Computed values

At the LAK level, δ-AuSn [P63/mmc] (+1% uniaxial strain along [11-20], other dimensions held) shows a density of states N(E) averaged over approximately E$_{F}$ ± 0.2 eV of 0.308 states/eV per atom and an average v$_{F}$ of 11.81 10⁵ m/s.
At the PET-MAD-S 1.6 (machine-learned potential) level, lithium radium antimonide (Li$_{4}$RaSb$_{2}$) [No. 166] shows a K$_{0}$ of 28 GPa.
According to PET-OMat-S (machine-learned potential), NaIrTe2 [P63/mmc] (+1.5% biaxial strain in the (0001) plane, other dimensions held) (remark: without LO-TO splitting) has an ω$_{max}$(Γ) of 167 1/cm.
At the CHGNet 0.3.0+D3(BJ) (machine-learned potential) level, Br$_{2}$ClHRb$_{4}$ [No. 10] (-3% uniaxial deformation along [001]) shows an average volume per atom of 36.5 Å³/atom.